Within a mean-field microkinetic model on rev-vdW-DF2 (worse than guessing on published processes), AB-type thermal ALD of NiSi (A = Ni(TMEDA)Cl2, B = SiH4) on the Ni,Si-terminated NiSi(111) surface (doses: 10 Pa for 2 s then 100 Pa for 10 s, with 5 s purges, tmeda: tetramethylethylenediamine) (remark: this model missed its lab check; growth from the precursor alone may be false; the model has no sink for the precursor's carbon, so any that stays limits growth; some by-products' volatility is assumed; self-limited growth; the amount may depend on the film's assumed reach) is found to have a net Ni atom uptake per ALD cycle at 200 °C of 4.5 atoms/nm² and a net Si atom uptake per ALD cycle at 200 °C of 3.3 atoms/nm². thermal ALD of Ni2Si on Ni-terminated δ-Ni2Si(100) (axes b < a < c) from Ni(iPr-amd)2, then SiHCl3, then H2 (doses: 10 Pa for 2 s then 100 Pa for 10 s then 100 Pa for 10 s, with 5 s purges, iPr-amd: N,N'-diisopropylacetamidinate) was studied in a mean-field microkinetic model on optB88-vdW//rev-vdW-DF2 (worse than guessing on published processes) (remark: this model missed its lab check; growth from the precursor alone may be false; the model has no sink for the precursor's carbon, so any that stays limits growth; unlimited, CVD-like growth from an endless supply of gas, off the film's composition, with solid C favoured; the precursor alone deposits more if its residues can form a compound), where its net Ni atom uptake per ALD cycle at 300 °C equals 110 atoms/nm² and its net Si atom uptake per ALD cycle at 300 °C equals 7.1 atoms/nm². Within a mean-field microkinetic model on r2SCAN+rVV10//rev-vdW-DF2 (worse than guessing on published processes), thermal ALD of NiSi2 on Si-terminated NiSi2(111) from Ni(iPr-dad)2, then Si2Cl6, then H2 (doses: 10 Pa for 2 s then 100 Pa for 10 s then 100 Pa for 10 s, with 5 s purges, iPr-dad: 1,4-diisopropyl-1,4-diazabutadiene) (remark: this model missed its lab check; growth from the precursor alone may be false; the model has no sink for the precursor's carbon, so any that stays limits growth; self-limited growth, off the film's composition, with solid C favoured; not yet steady) is found to have a net Ni atom uptake per ALD cycle at 400 °C of 0.17 atoms/nm² and a net Si atom uptake per ALD cycle at 400 °C of 0.070 atoms/nm².